Computed values

* zinc-blende mercury selenide(110), slab thickness = 10.9 Å: rSCAN E_vac − E_VBM 5.6 eV; vs expt.: HgSe (F-43m): ionisation energy 5.8 eV (photoelectric threshold)
* tetragonal ordered In0.5Ga0.5Te (P4/mmm), neutral gallium vacancy defect (VGa), 32 atoms per supercell: DFT-PBEsol electronic DOS in a window of about ±0.4 eV centered on the Fermi energy 0.401 states/eV per atom
* cubic NbO (niobium monoxide) (Pm-3m), neutral niobium vacancy defect (VNb), 24-atom supercell, O-rich conditions: SevenNet-0 (machine-learned potential) ΔEf -2.8 eV
* rhombohedral AlBNAs(11-20) (R3m), slab thickness = 9.8 Å: DFT-r2SCAN calculated smallest valence-to-conduction band gap at the same k-point 1.262 eV
* cubic BaEu3O4 (Pm-3m): DFT-PBE GH 52.30 GPa, aggregate Young's modulus Y (VRH) 130.5 GPa, highest Gamma-point phonon wavenumber of the calculated cell 328.3 1/cm, maximum site-projected spin moment 6.639 μ_B, VRH Poisson's ratio 0.248, vL (polycrystal) 4.498 km/s
* trigonal KNa2Nb3O9 (P3m1): PBE0@PBE calculated band gap Eg 4.9 eV
* monoclinic SnPtS2Se2 (C2/m), nanosheet, thickness of 2 layers: DFT (LDA) EA 5.1 eV
* rhombohedral InAlO3(11-20) (R3c), slab thickness = 10.4 Å: DFT-PBE E_vac − E_VBM 6.6 eV
* HfMoCN (P3m1), (11-20) surface, 5.9 Å film: DFT-PBEsol WF 4.0 eV
* Ge2SiC (Cm), Ga substituting for Ge (next to 3 C and 1 Ge), 25% Ga: DFT-PBEsol cell parameter a 12.45 Å, b-axis length 3.402 Å
* trigonal V2N3 (P-3m1), nickel atom occupying a vanadium lattice site (Ni_V), on 1 of 14 sublattice sites: DFT-PBEsol electronic DOS in a window of about ±0.4 eV centered on the Fermi energy 0.438 states/eV per atom
* AlN (aluminum nitride), (10-10) surface, slab thickness = 8.1 Å: DFT-PBEsol (remark: doubtful: it includes the strain energy of another functional's geometry) surface formation energy 2.2 J/m^2
* Al4SiO8 (C2/m): DFT (LDA) (remark: doubtful: it includes the strain energy of another functional's geometry) formation energy -3.3 eV atom⁻¹
* rhombohedral CoNiSi4 (R-3m): DFT-PBE electronic DOS in a window of about ±0.2 eV centered on the Fermi energy 0.180 states/eV per atom
* tetragonal CoAg (P4/mmm): DFT-PBEsol electronic DOS in a window of about ±0.4 eV centered on the Fermi energy 1.194 states/eV per atom, degree of spin polarisation around EF -75.79 %, maximum site-projected spin moment 1.735 μ_B
* InBr3 (C2/m): LAK electron effective mass m* 0.40 m₀
* hexagonal ordered Cd0.5Zn0.5(11-20) (P-6m2), slab thickness = 10.2 Å: DFT-PBE calculated band gap Eg 0.0 eV
* Mg2Si (Fm-3m), (110) surface, 6.7 Å film: DFT-PBEsol calculated band gap Eg 0.0 eV; vs expt.: bulk Mg2Si (antifluorite, Fm-3m): band gap 0.77 eV (0 K, indirect)
* tetragonal YMnAs2(100) (P4/nmm), slab thickness = 3.9 Å: DFT-r2SCAN net magnetization 0.9 μB/atom
* rock-salt tin monophosphide(001), slab thickness = 5.6 Å: revPBE WF 4.5 eV
* L10 CoPt(110), slab thickness = 5.7 Å: rVV10 net magnetization 1.2 μB/atom
* HfPtSi (Pnma): revPBE (remark: doubtful: it includes the strain energy of another functional's geometry) formation energy -1.0 eV atom⁻¹
* trigonal SnGe2Se3(11-20) (P3m1), slab thickness = 8.0 Å: DFT-PBEsol mean nearest-neighbor separation 2.610 Å, separation of the film's two opposite outermost atomic planes 6.053 Å, min. internuclear distance 2.553 Å
* HfTaPtSe6, sulfur atom occupying a selenium lattice site (SSe) (next to 1 Hf and 2 Ta) in a sheet, on 1 of 18 sublattice sites: DFT (LDA) WF 4.8 eV